Simulation summary

Formula  Symmetry  System  Functional  Calculated smallest direct gap [eV]  experiment
Sr₂Zn₃O₅  -  (010) slab, thickness ≈ 8 Å, indices referred to the ordered cell, Hg substituted for the outermost Zn  r²SCAN  1.098  -
Ga5As3Sb2  I-4m2  (100) surface, 4.1 Å film  HISS  1.802  GaAs0.6Sb0.4 (alloy, F-43m): band gap 0.95 eV (298 K, E0 transition; flash-evaporated films and bulk samples, optical measurement)
K₅H₄F  Immm  -  MGGAC  4.597  -
PdCrO4  I41md  (110) surface, 4.5 Å film  r2SCAN+rVV10  1.086  -